Formula; Space group; Case; Method; Remark; Result
lithium bichromate (Li2Cr2O7); Fdd2, #43; (100) slab; HSE06, as a correction to r2SCAN+rVV10; -; "ionisation potential at the HSE06 level 8.95 eV; EA (HSE06, most stable surface) 5.30 eV"
Ti3SnNb2O13; P2/m, #10; -; r2SCAN+U; -; heat of formation -2.9 eV per atom
bismuth sesquioxide (Bi2O3); P4/nmm, #129; -; HSE06+D3; -; magnetic moment per atom 0.0 Bohr magnetons per atom
Hf4Ti3In2PbB6N2; P3m1; -; r²SCAN; -; "G-modulus 99 GPa; Young's modulus E 233 GPa"
Na2CuV2O8; P21, #4; -; r2SCAN+U; the magnetic order is undecided; magnetic moment per atom 0.1 Bohr magnetons per atom
Zr4MoC2N2; I4/mmm, #139; -; r²SCAN; -; average volume per atom 13 Å^3/atom
Hg2Sc6N3S2; P-3m1, #164; -; r²SCAN; -; heat of formation -1.7 eV per atom
AgCu2TaTe2S2; I-4m2, #119; H interstitial (H_i); r2SCAN, against HSE06's band edges; -; "defect donor level below the conduction band edge 1.20 eV; acceptor level position above E_v 1.01 eV; depth of the defect's deepest level from the nearer band edge 1.01 eV; H⁺ interstitial formation energy at the valence band edge 1.11 eV"
Y4Ta3C7; R-3m, #166; -; r²SCAN; -; heat of formation -0.5 eV per atom
MnCo2Si3; Cmmm; (100) surface; r²SCAN; -; vacuum work function 4.8 eV
KBa5(BO3)3Te; I4/mcm, #140; -; HSE06; -; heat of formation -2.7 eV per atom
CuIn11W12O48; Fmmm; -; r2SCAN+U; -; "D_calc 8.21 g cm⁻³; ΔE vs. competing phases 32 meV/atom"
Sc6V26C27; Pm-3m; -; r²SCAN; -; heat of formation -0.5 eV per atom
TaNiIn; F-43m, #216; -; r²SCAN; -; "D_calc 11.20 g cm⁻³; ΔE vs. competing phases 114 meV/atom; E_coh 5.11 eV per atom"
hafnium(IV) silicate (HfSiO4); I41/amd, #141; Ni interstitial (Ni_i); r2SCAN, against HSE06's band edges; -; "defect donor level below the conduction band edge 2.71 eV; acceptor level position above E_v 5.89 eV; depth of the defect's deepest level from the nearer band edge 3.39 eV"
Mg4Ir7Si6; Im-3m, #229; -; r²SCAN; -; incompressibility 189 GPa
LiBaMgGaSiN4; I41/a, #88; -; r2SCAN+rVV10; -; magnetic moment per atom 0.0 Bohr magnetons per atom
Ta4FeCo3Ge4; P-43m, #215; -; r²SCAN; -; incompressibility 200 GPa
Pd2AuHg; P4/mmm, #123; (211) slab; r²SCAN; -; surface energy γ 1.2 J/m^2
ScZrRu4Al4; Cmmm, #65; -; r²SCAN; -; average volume per atom 15 Å^3/atom
AgCd2AlS4; Pmn21, #31; -; r2SCAN+rVV10; -; average volume per atom 23 Å^3/atom
GeH6C2P2O6; P63, #173; -; r2SCAN+rVV10; -; average volume per atom 11 Å^3/atom
CsTh6Al7Ge2Si9; P-6m2, #187; -; r²SCAN; -; "average surface energy γ_avg of the Wulff particle 0.64 J/m^2; largest {hkl} Wulff area fraction 52 %; particle flatness (Wulff model) 2.27; degree of elongation of the equilibrium particle shape 1; sphericity of the equilibrium crystal shape 0.81; nanoparticle formation energy (size 5 nm) -0.351 eV per atom"
Sb8Se9S3; P-1, #2; -; r2SCAN+rVV10; -; average volume per atom 27 Å^3/atom